Calculated properties

Within DFT-r2SCAN, trigonal O7 Rb2 Sb2 V2 in P-3m1, No. 164 is found to have a net magnetic moment μ of 0.00 μB per atom. Within DFT-PBE, triclinic Ge1 N8 Si2 Sn1 Zn4 in P1, No. 1 (-1% uniaxial strain parallel to [100]) is found to have a me* of 0.22 m0. Within DFT-PBE, MgZn2O3 in Cmc21 is found to have an average volume per atom of 12.3 Å³ per atom. trigonal F6 Fe1 Li1 Pb1 in P-31c, No. 163 was studied in DFT-r2SCAN, where its largest on-site spin moment equals 4.280 μ_B. tetragonal Co1 Fe1 Se2 in P-4m2, No. 115 was studied in rev-vdW-DF2 (remark: doubtful), where its DOS near EF (about ±0.2 eV) equals 0.488 states/eV per atom. triclinic Fe2 K14 O9 in P1, No. 1 was studied in PBE+U, where its average volume per atom equals 22.8 Å³ per atom. hexagonal Ir2 Si1 in P6_3/mmc, No. 194 (at p = 10 GPa) was studied in DFT-PBEsol, where its min. optical phonon freq. at Γ (imag. as negative) equals -127.3 1/cm. Within DFT-PBEsol, gamma TiAl (+2% strain along [100], no Poisson relaxation) is found to have a DOS near EF (about ±0.2 eV) of 0.909 states/eV per atom, a mean Fermi velocity ⟨vF⟩ of 3.699 10⁵ m/s, an E_strained − E_unstrained of 3.461 meV per atom and an axial stress under uniaxial loading (tensile positive) of 3.930 GPa.